* Zr3Mn2Zn [P4/mmm], (110) surface, 6.8 Å film: WC (remark: doubtful: it includes the strain energy of another functional's geometry) surface energy γ 2.1 J m-2